- Ba-substituted perovskite SrTiO3 (4 Ba on Sr sites per 8 formula units), one quasi-random cell, (001) film clamped to the lattice of LaNiO3, space group P42mc, pseudocubic axes a ≤ b: DFT (PBEsol) (remark: not checked against measurements; functionals give different forms of the perovskite cell; for one orientation of the dopants) cell length a 3.796 Å, b-axis length 3.796 Å, unit-cell edge length c 4.272 Å, Vf.u. 61.55 Å³, average cation–anion–cation bond angle between linked octahedra 165.8 °
- reaction Ti(C6H6)* → Ti* + C6H6* on Al-terminated γ-TiAl(110): r2SCAN+rVV10//rev-vdW-DF2 (remark: the same calculation in rev-vdW-DF2 missed its lab check; the energy of spin polarization is rev-vdW-DF2's; may be too high, as its change with spin is borrowed; the slab's lower magnetic state isn't used) activation energy from the adsorbed reactant 2.61 eV
- gas-phase ion-pair formation e⁻ + SnCp → Sn⁺ + Cp⁻ + e⁻: r2SCAN-D4//ωB97X-D3(BJ) (remark: not checked against measurements) Eth (thermochemical, 0 K) 7.91 eV
- amorphous In-Ga oxide (In:Ga = 1:5), Ga atom (bonded to 6 O at 1.88 to 2.15 Å), defect-free, quenched sample 1: r2SCAN meta-GGA (remark: such values missed their lab check; a learned potential made the glass) ⁷¹Ga quadrupolar coupling constant C_Q 11.7 MHz, quadrupolar asymmetry parameter ηQ 0.78